Simulation summary

Ga8Te5Se3 (Pm), Pm order with 53% unlike pairs by DFT-LDA (remark: doubtful: it includes the strain energy of another functional's geometry) => total energy minus that of the Pm configuration in which 36% of pairs are unlike -6.660 meV/atom